(2×2)-O/Ru(0001) (0.25 ML, hcp hollow), Cl atom (bonded to W, and to 2 Ru of the surface) of intact adsorbed WCl5, surface coverage 0.99 nm⁻² by RPBE ΔSCF on r2SCAN+rVV10 geometries (remark: not checked against measurements) => Cl 2p3/2 binding energy shift relative to Cl bonded to H in gas-phase HCl (work function of the adsorbate-free surface added) -3.35 eV
gas-phase ligand exchange W((CH3)3CN)2(N(CH3)2)2 + SiH2Cl2 → W((CH3)3CN)2(N(CH3)2)Cl + SiH2ClN(CH3)2 by ωB97M-V//ωB97X-D3(BJ) (remark: not checked against measurements) => ΔH$_{rxn}$ at 298 K -46.2 kJ/mol, Δ$_r$G(100 °C, 1 bar) -49.2 kJ/mol, Δ$_r$G(200 °C, 1 bar) -50.1 kJ/mol, Δ$_r$G(300 °C, 1 bar) -50.9 kJ/mol, Δ$_r$G(400 °C, 1 bar) -51.8 kJ/mol
gas-phase ligand-exchange reaction Co(acac)2 + BCl$_3$ → Co(acac)Cl + BCl$_2$OC(CH$_3$)(CHC(CH$_3$)(O)), acac: acetylacetonate by ωB97M-V//ωB97X-D3(BJ) (remark: not checked against measurements) => ΔH$_{rxn}$ at 298 K -62.7 kJ/mol, Δ$_r$G(100 °C, 1 bar) -67.5 kJ/mol, Δ$_r$G(200 °C, 1 bar) -68.9 kJ/mol, Δ$_r$G(300 °C, 1 bar) -70.2 kJ/mol, Δ$_r$G(400 °C, 1 bar) -71.6 kJ/mol
reaction Al(Me-amd)Cl* → Al(Me-amd)* + Cl* on Al/Cu-terminated θ-CuAl2(101), Me-amd: N,N'-dimethylacetamidinate by RPBE//rev-vdW-DF2 (remark: the top lies below the separated reactants or products) => transition-state energy relative to the adsorbed reactant 0.01 eV
hafnon (hafnium orthosilicate), lanthanum-for-hafnium substitution complexed with a lanthanum-for-hafnium substitution, charge 0, spin 1, about C1 symmetry, nucleus: Si with 4 O at 1.59 to 1.65 Å, 1.65 Å from the atom with the most spin by HSE06 (remark: the defect's images may have set the spin's place) => Voronoi spin population of the atom -0.009 electrons, net s-electron spin within the atom's projector augmented-wave sphere -0.003 electrons, l = 1 component of the spin population in the atom's PAW sphere -0.007 electrons
free-standing (001) slab of polar orthorhombic (Pca21) Hf$_{0.5}$Zr$_{0.5}$O$_2$ with 6 cation layers, polar c axis, alternate Hf and Zr layers, 1 × 2 in-plane cell, OH⁻/H⁺ passivation (2 of each, OH⁻ on the positive face, H⁺ on the negative face), 1 Mg-for-Hf substitution and 1 O vacancy per 53 Å² cell, dopants in the outermost cation plane at the positive face by r2SCAN on r2SCAN+rVV10 geometries (remark: not checked against measurements; sensitive to the arrangement of H) => vacuum-level step change ΔΔE_vac (doped minus undoped, positive minus negative side of the polarisation) 0.35 eV
B4 zinc(II) oxide, copper-for-zinc substitution complexed with a gallium-for-zinc substitution, charge +1, spin 1/2, about C1 symmetry, nucleus: O with 1 Cu at 1.92 Å and 3 Zn at 1.95 to 2.00 Å, 1.92 Å from the atom with the most spin by DD-PBE0 on HSE06 geometries => isotropic ¹⁷O hyperfine constant A$_{iso}$ -13.4 MHz, anisotropic ¹⁷O hyperfine coupling constant b (A∥ = a + 2b) -9.94 MHz, nuclear quadrupole coupling constant of ¹⁷O -0.83 MHz, Voronoi spin population of the atom 0.053 electrons
monoclinic zirconium oxide, strontium-for-zirconium substitution complexed with a tantalum-for-zirconium substitution, charge -2, spin 1/2, about C1 symmetry, nucleus: O with 1 Ta at 2.04 Å and 2 Zr at 2.09 to 2.15 Å, 2.04 Å from the atom with the most spin by HSE06 => isotropic ¹⁷O hyperfine constant A$_{iso}$ 3.94 MHz, anisotropic ¹⁷O hyperfine coupling constant b (A∥ = a + 2b) -2.92 MHz, nuclear quadrupole coupling constant of ¹⁷O -1.77 MHz, asymmetry parameter η 0.78, Voronoi spin population of the atom 0.034 electrons, net s-electron spin within the atom's projector augmented-wave sphere -0.001 electrons
interstitial O in amorphous Ga-Zn-O with an Ga/Zn atomic ratio of 2/1, at a site where it rests at charge 0 as a peroxide ion, with O bonded to Ga at 1.90 Å, and O bonded to Zn at 2.05 Å, Zn at 2.08 Å, Ga at 2.19 Å by HSE06 (relaxed in HSE06) (remark: a learned potential made the glass; not checked against measurements, and a related check on crystals missed; one site in one model; includes a lasting rearrangement of the glass) => effective Hubbard correlation energy U of the defect -0.48 eV
carbon (C) [Fd$\bar{3}$m], substitutional germanium atom complexed with a substitutional nitrogen atom, charge 0, spin 1/2, about Cs symmetry, nucleus: C with 4 C at 1.53 to 1.54 Å, 3.72 Å from the atom with the most spin, mean of 2 alike by r2SCAN on HSE06 geometries (remark: in a test radical the isotropic part was over 25% off the all-electron value) => carbon-13 contact hyperfine coupling 15.0 MHz, b(¹³C) (where A∥ = a + 2b) 1.31 MHz
an O vacancy with added H near the interface of SiO2 on Si(001), 5.3 Å into the amorphous SiO2 from interface 1 by r2SCAN (remark: one site in one model; shallow levels aren't counted) => stable defect charge at E$_F$ − E$_V$ = 0, with E$_V$ that of Si 1 e, equilibrium defect charge for the Fermi level at E$_C$ of Si 0.00 e
beta-trisilicon tetranitride [P6$_3$/m], magnesium-for-silicon substitution complexed with hydrogen at an interstitial site, total spin moment of 1 μB in the 0 charge state and 0 μB in the -1 charge state, with a metastable structure in the 0 charge state by r2SCAN (remark: depends on the cell's size; such values missed their lab check) => emission linewidth at 0 K for electron capture by the 0 charge state 0.42 eV